First-principles data

MnIn(BF4)2 (P-3m1)
functional: r2SCAN+U
electron band mass: 1.80 m_e

C21H48N3NaZn (P1)
functional: r2SCAN+rVV10
electron band mass: 2.40 m_e

NaSnO(AsO4) (C2/c)
functional: r²SCAN
electron band mass: 0.39 m_e

RbNa2In3Br6 (C2/m)
functional: r2SCAN+rVV10
electron band mass: 0.80 m_e

CrPaS4 (C2/c)
functional: r²SCAN
electron band mass: 3.40 m_e

BaAu2F12 (P1)
functional: r2SCAN+rVV10
electron band mass: 4.50 m_e

ordered Ba0.2Sr0.8O (C2/m)
functional: r²SCAN
electron band mass: 0.53 m_e

CuZn2(AsO4)2 (P-1)
functional: r²SCAN
electron band mass: 18.00 m_e

Rb2NaBO3 (C2)
functional: r²SCAN
electron band mass: 0.50 m_e

Ti2TaO6 (C2/m)
functional: r2SCAN+U
electron band mass: 1.40 m_e

Li3PbMnO6 (P1)
functional: r²SCAN
electron band mass: 21.00 m_e

Ca2FeVO6 (P21/c)
functional: r2SCAN+U
electron band mass: 2.40 m_e

BaOsO5 (Imm2)
functional: r²SCAN
electron band mass: 3.90 m_e

La4Co3MnO12 (P-1)
functional: r2SCAN+U
electron band mass: 1.60 m_e

Li3MnFe2(BO3)3 (P1)
functional: r2SCAN+U
electron band mass: 0.66 m_e

K3O(NO2) (I4cm)
functional: r²SCAN
electron band mass: 16.00 m_e